clean (110) surface of RuAl, Ge atom (in ClGe; bonded to Cl, and to 2 Ru of the surface) of reacted GeCl4 (split into ClGe (on Ru) and 3 × Cl (on Al and Ru)), coverage 1.00 per nm²; r²SCAN+rVV10 (remark: other products may be lower); d(Ge–Cl) 2.15 Å; distance from Ge to the nearest surface Ru atom 2.30 Å; maximum bond length r_max(Ge–Ru_surf) 2.42 Å; z − z(top heavy atom of the adsorbate-free surface) 1.9 Å